Within RPBE//rev-vdW-DF2, the reaction TaCl5* → TaCl4* + Cl* on Al-terminated Al3Ta(110) precovered with 7.2 Cl per nm² (cell cross-section 1.4 nm^2) (remark: the barrier may be far too high, as the path may not begin at the reactant's lowest pose; the surface itself rearranges; counts from the reactant's rearranged layer; may include a further rebuilding of the surface; DFT didn't follow the whole path) is found to have a transition-state energy referenced to the vapour-phase reactant of 2.58 eV.